formula & symmetry & system & method & remark & result \\
\hline
amorphous GaZnO_x (Ga/Zn = 5/1) & - & O atom (bonded to 2 Ga and 1 Zn at 1.84 to 1.94 Å), defect-free, quenched sample 2 & HSE06 on r2SCAN geometries & such values missed their lab check; a learned potential made the glass & quadrupole coupling C_Q of ¹⁷O 4.34 MHz \\
wurtzite Al0.75Sc0.25N with B on 8.33% of the cation sites & - & (0001) film at -3% biaxial strain, one quasi-random Al32Sc12B4N48 cell, lowest unconstrained path found for polarization reversal in 48 formula units & r2SCAN+rVV10 & not checked against measurements & switching barrier 55.5 meV per formula unit \\
alpha-quartz silica & #154 & boron-zirconium pair (B$_\text{Si}$–Zr$_\text{Si}$), charge -1, atom: Zr with 4 O at 1.89 to 1.97 Å, part of the defect & HSE06 ΔSCF on r2SCAN geometries & such values missed their lab check, which had only other elements & core-level Zr 3d binding-energy shift (relative to Zr on Si's site at charge 0) -1.20 eV \\
In-P bond breaking by OH⁻(aq) in InP modeled as an In(OH)$_2$(H$_2$O)-PH$_2$ cluster & - & 3 further explicit waters, etchant at 1 mol/L, hydrolysis & ωB97M-V/SMD//B3LYP-D4 & this method missed its lab check; the metal has fewer neighbors than in many solids, so may react far more easily than its film; the metal may hold too few waters; ωB97M-V's barriers on metals are below measured ones & Gibbs energy barrier at 25 °C (largest rise from the reactants or any minimum reached first) 115.8 kJ/mol; log10 of the Eyring rate per bond in s⁻¹ (25 °C, 1 mol/L of etchant) -7.5 \\
amorphous InGaZnO$_4$ & - & H atom (of a hydroxyl; nearest O at 0.979 and 1.97 Å; its O has In at 2.13 Å (which has 5 O), In at 2.19 Å (6 O)) at interstitial H (charge +1; as a hydroxyl; nearest metals Zn at 2.3 Å, In at 2.5 Å, In at 2.6 Å, Ga at 2.8 Å and Zn at 3.0 Å) & HSE06 on r2SCAN geometries & such values missed their lab check, which had only other elements; a learned potential made the glass & quadrupole coupling C_Q of ²H 0.253 MHz; field-gradient asymmetry η 0.09 \\
gas-phase reaction [SnEt2]2 → 2 SnEt2 & - & - & CCSD(T)//PBE0-D3(BJ) & - & dissociation enthalpy at 298 K 128.1 kJ/mol \\
near-interfacial V_O in an amorphous Al$_2$O$_3$/InGaZnO$_4$ bilayer, both layers amorphous & - & 5.1 Å into the amorphous Al2O3 from interface 1, at a site bonded to 4 Al & HSE06 & one site in one model; this method missed its lab check & isotropic Al-27 hyperfine coupling of the atom with the most spin (charge state +1) 531.7 MHz \\
W adatom on a freestanding h-BN monolayer & - & - & rev-vdW-DF2 & - & most stable charge with Fermi level in mid gap 0.00 e \\
(2×1) Si$_{0.5}$Ge$_{0.5}$(100) with one hydrogen atom chemisorbed on each atom of the surface dimers & - & etch step (*Si)SiF3 + HF(g) → *SiH + SiF4(g) (HF breaking the last Si-Si back bond; once the site has reacted with 2 HF), at the Si that starts bonded to F at 1.58, F at 1.59, F at 1.59 and Si at 2.33 Å, whose 2.33 Å bond breaks, 1.22 nm² cell & rev-vdW-DF2//r2SCAN+rVV10 & not checked against measurements; one random arrangement of the alloy & adsorption energy before reaction (negative if bound) -0.23 eV \\
aqueous equilibrium [HfF5(H2O)2]⁻ + F⁻ ⇌ [HfF6]²⁻ + 2 H2O & - & - & PBE0-D3(BJ)/SMD//B3LYP-D4 with 12 explicit outer waters & the same calculation in ωB97M-V/SMD missed its lab check; the method's mean absolute error on like measurements is 2.2 log units & log10 of the binding constant at 25 °C 4.1 \\
cubic dysprosium oxide & - & lanthanum at the dysprosium position, on the 8a site with 6 O neighbours at a mean 2.28 Å, with the pure elements as reservoirs & r2SCAN with HSE06 band edges & the guest's 4f shell is frozen; not checked against measurements & formation energy with Fermi level in mid gap 0.64 eV; most stable charge with Fermi level in mid gap 0.00 e \\
amorphous Si$_3$N$_4$ film surface with NH$_2$ and NH site densities of 4.3 and 4.3 nm⁻², respectively & - & reaction N-[C2H6ClSi]* + Ru(EtCp)2 → N-Ru(EtCp)* + [C2H6ClSi]EtCp (Ru(EtCp)2 = bis(ethylcyclopentadienyl)ruthenium) at a full inhibitor layer of dichlorodimethylsilane (bound by SiMe2Cl2 + H* → SiC2H6Cl* + HCl; 2.6 per nm²), less one molecule per cell,, 1.16 nm² cell & r2SCAN+rVV10 & not checked against measurements; from a constrained structure, not a true saddle; its edge-sharing tetrahedra may be unusually reactive; one patch of a glass that a learned potential made; the slab has a lower form & transition-state energy (relative to the separated reactants) 5.11 eV; activation barrier (from the adsorbed state) 6.04 eV \\
amorphous InZnO_x (In/Zn = 1/1) & - & O atom (of a hydroxyl; neighbours In at 2.27 Å (which has 6 O), In at 2.31 Å (5 O), In at 2.41 Å (5 O); H at 0.979 Å; 0.98 Å from the defect) at interstitial H (charge -1; as a hydroxyl; nearest metals In at 2.6 Å, In at 2.7 Å, In at 2.7 Å, Zn at 2.9 Å and Zn at 3.1 Å) & LAK ΔSCF on r2SCAN geometries & a learned potential made the glass; metals trap two of the electrons, and in HSE06 such forms are almost never as stable as charge +1; includes a lasting rearrangement of the glass; without the cell's charged background, about 0.2 eV higher per unit of positive charge & core-level O 1s binding-energy shift (relative to its element's mean in the defect-free film) 1.80 eV \\
Cu_Ni substitutional defect 0.7 Å beneath the Ni-terminated (100) surface of δ-Ni$_2$Si & - & axes b < a < c & rev-vdW-DF2 & this method missed its lab check on pure metals; the clean slab may be magnetic & substitution energy (Cu taken from solid Cu, Ni returned to ferromagnetic solid Ni) 0.42 eV \\
single Pt adatom on a freestanding 1T-SnS$_2$ monolayer & - & - & dielectric-dependent range-separated hybrid r2SCAN & - & most stable charge with Fermi level in mid gap 0.00 e; highest stable charge 1 e; lowest stable charge 0.00 e \\
aqueous conversion of [TiF(OH)4]⁻ (trigonal bipyramidal, singlet) to [TiOF(OH)2(H2O)]⁻ (trigonal bipyramidal, singlet) & - & balanced by liquid water & ωB97M-V/SMD//B3LYP-D4 with no outer waters & not checked against measurements & standard Gibbs energy change at 25 °C 9.6 kJ/mol \\